| formula | symmetry | system | method | γ_surf [J/m2] |
|---|---|---|---|---|
| Fe2AlSi | P4/mmm | (110) surface, 3.9 Å film | r²SCAN | 1.7 |
| orthorhombic MgVO₃ (110) | Cmcm | 4.7 Å film | PET-OMat-S (machine-learned potential) | 1.2 |
| monoclinic MgZn₃O₄ (010) | P2₁/m | 6.0 Å film | r²SCAN+D3(BJ) | 2.1 |
| monoclinic Li₂TaO₃ (010) | C2/m | 8.8 Å film | r²SCAN | 1.9 |